Task: estimate the TM result for Ir2 Mo1 V1 [P4/mmm].
Answer: density of states within about 0.2 eV of the Fermi energy 0.884 states/eV per atom and Fermi velocity averaged over the Fermi surface 4.508 10⁵ m/s

Task: estimate the rev-vdW-DF2 result for As1 S2 Y3 [P-3m1].
Answer: density of states within about 0.2 eV of the Fermi energy 0.367 states/eV per atom

Q: What does HSE12s give for Ba1 Ca1 Mg1 [Imma] (remark: doubtful: the average over energy may be far from the value at the Fermi level itself, and can even change the other way)?
A: The density of states within about 0.2 eV of the Fermi energy is 1.025 states/eV per atom.

Q: What does r²SCAN give for Ag1 Al4 [R-3m] (+2% [11-20] uniaxial strain)?
A: The density of states within about 0.2 eV of the Fermi energy is 0.299 states/eV per atom, the energy difference ΔE with respect to the unstrained lattice is 2.644 meV atom⁻¹ and the uniaxial stress (tension positive) is 2.486 GPa.

Q: What does HSE give for Al1 Co2 Ni1 [P4/mmm] (pressure: 12 GPa)?
A: The density of states within about 0.2 eV of the Fermi energy is 0.205 states/eV per atom, the spin polarization P close to the Fermi level is -8.44 % and the highest spin moment of any atom is 1.829 μB.

Q: What does r²SCAN give for P4 V1 Zr3 [P3m1]?
A: The density of states within about 0.2 eV of the Fermi energy is 0.552 states/eV per atom, the Voigt–Reuss–Hill shear modulus is 89.20 GPa, the VRH-averaged elastic modulus E is 222.2 GPa, the elastic constant C11 is 229.2 GPa, the elastic constant C12 is 95.15 GPa and the elastic constant C13 is 98.85 GPa.

Task: estimate the GGA-PBEsol result for Pd1 Rh1 [P-6m2].
Answer: density of states within about 0.2 eV of the Fermi energy 2.070 states/eV per atom, Fermi velocity averaged over the Fermi surface 2.616 10⁵ m/s, orientationally averaged unscreened plasma frequency 6.281 eV, Drude plasma frequency for light polarized in the basal plane 6.217 eV, Drude plasma energy ħω_p along the c axis 6.407 eV and ρ × λ (directional average) 4.850 10⁻¹⁶ Ω m²

Task: estimate the r²SCAN result for Ta3 V1 W4 [Cmmm].
Answer: density of states within about 0.2 eV of the Fermi energy 0.807 states/eV per atom